Calculated properties

When RhCu3Ag in Cm is calculated with DFT (PBEsol), the atomic volume is 13 Å3/atom.
We ran r2SCAN meta-GGA on NaMg2InSe2S2 in Fmm2 and found that its formation energy from the elements is -1.3 eV/atom.
When Mn3Ga2Al in Cmmm (+4.5% shear strain between [010] and [001]) is calculated with PBEsol+SOC, the magnetic moment is 1.3 μ_B/atom.
We ran DFT (PBEsol) on Rh2ZnAl in P4/mmm and found that its softest optical mode frequency at q = 0 (negative if unstable) is 141.1 cm^-1.
When GaAl3P2Sb2 in R3m (shear strain of +1.2% between the [11-20] and [1-100] directions) is calculated with B3PW91, the calculated lowest direct band-gap energy E_dir is 0.863 eV.
We ran r2SCAN meta-GGA on Ge9C in R3m (+1.6% uniaxial strain along [0001]) (remark: without LO-TO splitting) and found that its highest optical phonon frequency at Γ is 622 cm^-1.
When SrGa4O7 in C2/c is calculated with HSE06 hybrid DFT, the calculated energy gap is 4.4 eV.
When Ga2Te2Se in Cm is calculated with r2SCAN+D3(BJ) (remark: doubtful), the electron effective mass is 0.26 m_0.
We ran DFT (PBEsol) on Ba2Cu2O3 in C2/m and found that its atomic volume is 20 Å3/atom.
We ran PET-MAD-S 1.6+D3(BJ) (machine-learned potential) on Rb4SSe in P4/mmm (+0.5% biaxial strain in the (001) plane) (remark: without LO-TO splitting) and found that its highest optical phonon frequency at Γ is 164 cm^-1.
We ran PET-OMAD-S (machine-learned potential) on La2AlPtGe2 in Pc and found that its S-wave velocity of the polycrystalline material is 2.179 km s⁻¹ and its Debye temperature from elastic constants is 256.0 K.
When Zr4N3O in Cmmm is calculated with r2SCAN meta-GGA, the density of electronic states g(E) within roughly 0.2 eV on either side of the Fermi level is 0.350 states/eV per atom.